formula & space group & functional & remark & result & expt. \\
\hline
amorphous Hf0.8Si0.2O2 on GaN & - & DFT (r2SCAN) & a learned potential made the glass & insulator density 7.29 g/cm³; insulator's optical permittivity 3.51 & - \\
face-centered cubic Co (110) & - & DFT (r2SCAN) & - & work function 4.5 eV & Co (fcc, Fm-3m): work function 5 eV \\
Fm-3m Co2MnSi(110) on C2/c Ba2ZnO3(001) & - & r2SCAN+rVV10 with HSE06 band edges & this method failed a lab check: a barrier's change between two metals on one substrate & electron barrier 1.41 eV; hole barrier 3.05 eV & - \\
P6/mmm YCo5(0001) on P63/mmc K3P(0001) & - & r2SCAN+rVV10 & this method failed a lab check: work of separation & work of separation 0.783 J/m² & - \\
R-3c PrAlO3(01-12)/I41/amd TiO2(112) & - & r2SCAN+rVV10 & - & shortest distance across 1.81 Å & - \\
Fm-3m Pt(100) on Fm-3m PaN(100) & - & r2SCAN+rVV10 & - & work of separation 4.85 J/m²; shortest distance across 2.62 Å; contact potential 3.13 eV & - \\
Pm-3m SrTl(110)/Fddd Sc2Te3(001) & - & r2SCAN+rVV10 & - & shortest distance across 3.04 Å; interface dipole -1.33 eV & - \\
MnFe2Sn3 & Cmmm, orthorhombic & DFT (r2SCAN) & - & net moment 1.3 μB/atom & - \\
P63/mmc WSe2(0001) on I4/m CsAgO(101) & - & r2SCAN+rVV10 & - & work of separation 0.180 J/m²; shortest distance across 3.46 Å; interface dipole 1.32 eV & - \\
P-6m2 WC(10-10)/Pnma BaI2(100) & - & r2SCAN+rVV10 & this method failed a lab check: work of separation & work of separation 0.328 J/m² & - \\
Fd-3m Si(100)/I-42d SiO2(100) stack, lattice match 3 & - & r2SCAN+rVV10 with HSE06 band edges & - & valence offset (film less substrate) 4.39 eV; conduction offset (film less substrate) -2.32 eV & the interface of SiO2 with Si: valence band offset 4.5 eV (Si's edge is the higher, thermally thin gate oxide, tunnelling barrier height), conduction band offset 3.2 eV (SiO2's edge is the higher, thermally grown amorphous oxide on silicon) \\
R-3m La2GeI2(0001)/P63mc ZnS(0001)B [4H polytype], lattice match 2 & - & r2SCAN+rVV10 & - & work of separation 0.209 J/m²; shortest distance across 3.83 Å; interface dipole -0.127 eV & - \\
R-3m KPrS2(10-14)/F-43m ZnTe(100) & - & r2SCAN+rVV10 & - & work of separation 0.653 J/m²; shortest distance across 2.34 Å; interface dipole -1.45 eV & - \\
Pm-3m YPt3(111)/Pnma SrZnO2(001) & - & r2SCAN+rVV10 & - & shortest distance across 2.19 Å; interface dipole 0.990 eV & - \\
Pnma LaLuO3(100)/P-4m2 Si3Ge(110) [diamond structure (100)], lattice match 2 & - & r2SCAN+rVV10 & - & work of separation 1.43 J/m²; shortest distance across 1.69 Å; interface dipole -1.89 eV & - \\
LaOI on PtSSe & - & r2SCAN+rVV10 with HSE06 band edges & - & electron barrier from the lower sheet into the upper 1.37 eV & - \\